{"compound": "CrHo3O6", "space_group": "R-3", "method": "r²SCAN+U", "ρ [g/cm3]": 8.09, "E_hull (compound itself excluded from the hull) [meV atom⁻¹]": 26}
{"compound": "zinc-blende BN", "system": "magnesium substituting for boron", "method": "r²SCAN, against HSE06's band edges", "acceptor level above the VBM [eV]": 1.31, "depth of the defect's deepest level from the nearer band edge [eV]": 1.31}
{"compound": "C4HfZr5(1 1 -2) slab", "space_group": "C2/m", "method": "r2SCAN meta-GGA", "surface energy σ [J/m2]": 1.7}
{"compound": "AuF48In8Sc7", "space_group": "R-3", "method": "PBE0", "atomic volume [Å³ per atom]": 17}
{"compound": "NaLiZnP2O7", "space_group": "P21/c", "method": "HSE06 hybrid DFT", "calculated smallest valence-to-conduction band separation at the same k-point [eV]": 6.42}
{"compound": "GdO4V", "space_group": "I41/a", "method": "r²SCAN, with faces that a learned potential relaxed and DFT didn't", "formation energy of a 5 nm nanoparticle from MLIP-relaxed slabs (no DFT relaxation) [eV per atom]": -3.120}
{"compound": "In3Sb3Zr10", "space_group": "P-62m", "method": "r2SCAN meta-GGA", "atomic volume [Å³ per atom]": 23}
{"compound": "Cd8TcTe12Zn3", "space_group": "P1", "method": "r²SCAN+rVV10", "calculated band gap [eV]": 1.1}